DFT results

Formula; Symmetry; System; Functional; Remark; Result
tetragonal B2 Ca1 H8; P4₂/m; neutral Ca vacancy, 44 atoms per supercell; HSE12; -; "calculated widest gap near the Fermi level 3.297 eV; calculated gap between filled and empty levels 2.250 eV; net spin moment of the cell 2 μB; largest spin moment on one atom 0.193 μB"
Pt2NiZn; P4/mmm; neutral Zn vacancy, 32-atom cell; GGA-PBEsol; -; "density of states within about 0.4 eV of the Fermi level 0.980 states/eV per atom; spin polarisation near the Fermi level -2.66 %; net spin moment of the cell 1.477 μB; largest spin moment on one atom 0.121 μB"
tetragonal B1 P1 Si2; I-42d; As substituting for P, on 1 of 16 sublattice sites; vdW-DF-cx; doubtful: it includes the strain energy of another functional's geometry; substitution energy 0.6 eV
(010)-oriented monoclinic C6 Nb1 Sc3 Ta2 surface; C2/m; d_slab = 4.8 Å; r²SCAN; -; density of states within about 0.2 eV of the Fermi level 0.431 states/eV per atom
rhombohedral Cu1 Ga1 O6 Si2; R3; -; AM05; -; calculated band gap 0.3 eV
(110)-oriented tetragonal Pt1 Te4 Y5 surface; I4/mmm; d_slab = 11.9 Å; BEEF-vdW; -; density of states within about 0.2 eV of the Fermi level 0.641 states/eV per atom
rhombohedral Cd1 Hg2 Mg1 Te4; R3m; -; r²SCAN; -; energy of formation -0.5 eV per atom
tetragonal Ga1 Ir3 Si4 Y2; P-4m2; Al substituting for Ga, on 1 of 4 sublattice sites; HSE; -; density of states within about 0.4 eV of the Fermi level 0.365 states/eV per atom
HgZn3Se4; P3m1; -; GGA-PBEsol; -; lowest optical phonon at the zone centre (negative if imaginary) 24.34 cm⁻¹
tetragonal Ga1 Sn3 Sr2 Zn4; P-4m2; neutral interstitial B, 30-atom supercell, elemental reference states; TM; doubtful: it includes the strain energy of another functional's geometry; defect formation energy 2.5 eV
tetragonal Ga1 Sr1 Zn3; I4mm; neutral Ga vacancy, 25 atoms per supercell; r²SCAN; -; density of states within about 0.4 eV of the Fermi level 0.420 states/eV per atom
tetragonal Ba2 N1 Ru1 Zn1; P4/mmm; C substituting for N, on 1 of 6 sublattice sites; HSE; -; substitution energy 1.9 eV
La2Ru2GeSi; P4mm; -; r²SCAN+SOC; -; volume 22 Å³ per atom
monoclinic Nb2 Ni7; C2/m; vanadium substituting for Nb, dopant: V, 12.5%; r²SCAN; -; density of states within about 0.4 eV of the Fermi level 0.883 states/eV per atom
cubic Al12 Co1; Im-3; -; EAM (force field); -; volume 16 Å³ per atom
tetragonal cadmium silicon diphosphide; I-42d; Pt substituting for Cd, on 1 of 10 sublattice sites; optB88-vdW; doubtful: it includes the strain energy of another functional's geometry; substitution energy 0.5 eV
Hf2Ni4ZnGa; P-3m1; -; GGA-PBEsol; -; energy of formation -0.5 eV per atom
orthorhombic Au1 Ga2 La1 Pt1; Cmme; -; GGA-PBEsol; -; density of states within about 0.4 eV of the Fermi level 0.593 states/eV per atom
monoclinic Al2 As3 Ga2 Sb1; Cm; Si substituting for Sb (site 2 of 2), on 1 of 6 sublattice sites; r²SCAN; doubtful; substitution energy 0.6 eV
hexagonal P7 Ru12 Sc2; P-6; neutral Sc vacancy (15-fold site), 42 atoms per supercell; HSEsol; -; density of states within about 0.4 eV of the Fermi level 0.381 states/eV per atom
TiAl3-type Pd₃In; -; Li substituting for In, on 1 of 8 sublattice sites; WC; -; density of states within about 0.4 eV of the Fermi level 0.700 states/eV per atom
tetragonal As1 Ni10 P1 V2; I4/mmm; -; GGA-PBEsol; -; "density of states within about 0.4 eV of the Fermi level 0.986 states/eV per atom; spin polarisation near the Fermi level 23.95 %; largest spin moment on one atom 0.657 μB; energy of mixing from VNi5As and VNi5P in the P4/mmm structure 11.10 meV/atom"
trigonal S1 Te5 Zn6; P31m; -; PET-OMAD-S (machine-learned potential); -; "transverse speed of sound in a polycrystal 2.075 km/s; elastic Debye temperature 231.9 K"
monoclinic Al2 Au1 Zr2; C2/m; -; HSE; -; energy of formation -0.6 eV per atom